Comparing methods with experiment: density

### CaCu5-type YbNi5
| source | value | notes |
|---|---|---|
| r2SCAN | 9.83 g/cm³ | calculated |
| lab | 9.65 g/cm³ | CaCu5 type, X-ray density from lattice constants |

### α-quartz SiO2
| source | value | notes |
|---|---|---|
| LDA | 2.7 g/cm³ | calculated |
| PBEsol | 2.579 g/cm³ | calculated |
| PBE | 2.48 g/cm³ | calculated |
| r2SCAN | 2.63 g/cm³ | calculated |
| PBE0 | 2.54 g/cm³ | calculated |
| lab | 2.65 g/cm³ | β-quartz (low-temperature form, trigonal), 293 K |
| lab | 2.66 g/cm³ | quartz, amethyst variety |

### cubic CuFe2O4 (Fd-3m)
| source | value | notes |
|---|---|---|
| r²SCAN+rVV10 | 5.47 g/cm³ | calculated |
| r2SCAN | 5.42 g/cm³ | calculated |
| lab | 5.42 g/cm³ | spinel, quenched |

### Ta2AlC MAX phase
| source | value | notes |
|---|---|---|
| PBE | 11.51 g/cm³ | calculated |
| PBEsol | 11.79 g/cm³ | calculated |
| r2SCAN | 11.67 g/cm³ | calculated |
| r²SCAN+rVV10 | 11.74 g/cm³ | calculated |
| lab | 11.46 g/cm³ | - |
| lab | 11.82 g/cm³ | - |

### tarbuttite (Zn2(PO4)(OH))
| source | value | notes |
|---|---|---|
| r²SCAN+rVV10 | 4.22 g/cm³ | calculated |
| r2SCAN | 4.15 g/cm³ | calculated |
| r²SCAN+D4 | 4.21 g/cm³ | calculated |
| PBEsol | 4.156 g/cm³ | calculated |
| PBE | 3.94 g/cm³ | calculated |
| lab | 4.15 g/cm³ | tarbuttite, single crystal, colourless natural crystals |
| lab | 4.12 g/cm³ | tarbuttite, measured specific gravity |

### vacancy-ordered double perovskite Cs2TeI6
| source | value | notes |
|---|---|---|
| PBEsol | 4.903 g/cm³ | calculated |
| HSE06 | 4.46 g/cm³ | calculated |
| r²SCANh | 4.58 g/cm³ | calculated |
| PBE | 4.345 g/cm³ | calculated |
| r2SCAN | 4.555 g/cm³ | calculated |
| lab | 4.7 g/cm³ | cubic |
| lab | 4.83 g/cm³ | K2PtCl6 type, calculated from X-ray cell, X-ray powder diffraction |

### lepidocrocite (FeO2H) (Cmcm)
| source | value | notes |
|---|---|---|
| r²SCAN+U+rVV10 | 4.23 g/cm³ | calculated |
| r²SCAN+U | 4.19 g/cm³ | calculated |
| r2SCAN | 4.24 g/cm³ | calculated |
| lab | 4.09 g/cm³ | lepidocrocite, specific gravity |
| lab | 4 g/cm³ | lepidocrocite, specific gravity |

### Ag3CuS2 (I41/amd)
| source | value | notes |
|---|---|---|
| r2SCAN | 6.82 g/cm³ | calculated |
| lab | 6.827 g/cm³ | jalpaite, calculated from X-ray cell |

### matlockite (PbFCl)
| source | value | notes |
|---|---|---|
| LDA | 7.621 g/cm³ | calculated |
| lab | 7.1 g/cm³ | matlockite |
| lab | 7.05 g/cm³ | matlockite |

### MnU2N3 (Immm)
| source | value | notes |
|---|---|---|
| r2SCAN | 12.26 g/cm³ | calculated |
| lab | 12.587 g/cm³ | from lattice constants |

### Re2O7 (P212121)
| source | value | notes |
|---|---|---|
| r2SCAN | 6.08 g/cm³ | calculated |
| r²SCAN+rVV10 | 6.46 g/cm³ | calculated |
| lab | 6.103 g/cm³ | 298 K |
| lab | 6.1 g/cm³ | 298 K |
| lab | 6.14 g/cm³ | - |

### Mg3[BPO4(OH)3]2·6H2O (P-1)
| source | value | notes |
|---|---|---|
| r²SCAN+rVV10 | 2.27 g/cm³ | calculated |
| lab | 2.204 g/cm³ | lüneburgite, triclinic, calculated from X-ray cell |

### rossite (CaV2O6·4H2O)
| source | value | notes |
|---|---|---|
| r2SCAN | 2.47 g/cm³ | calculated |
| lab | 2.45 g/cm³ | rossite, listed as specific gravity |

### Cd2GeO4 (Pnma)
| source | value | notes |
|---|---|---|
| r²SCAN+rVV10 | 5.44 g/cm³ | calculated |
| lab | 6.4 g/cm³ | olivine, direct density measurement |

### delta-WO3
| source | value | notes |
|---|---|---|
| r²SCAN+rVV10 | 7.52 g/cm³ | calculated |
| PBEsol | 7.021 g/cm³ | calculated |
| r2SCAN | 7.19 g/cm³ | calculated |
| r²SCAN+U | 7.22 g/cm³ | calculated |
| r²SCANh | 7.21 g/cm³ | calculated |
| lab | 7.16 g/cm³ | triclinic |
| lab | 7.27 g/cm³ | triclinic, calculated from X-ray cell, X-ray powder diffraction |

### CaS2O3·6H2O (P-1)
| source | value | notes |
|---|---|---|
| r²SCAN+rVV10 | 1.98 g/cm³ | calculated |
| lab | 1.872 g/cm³ | triclinic |
| lab | 1.87 g/cm³ | 298 K |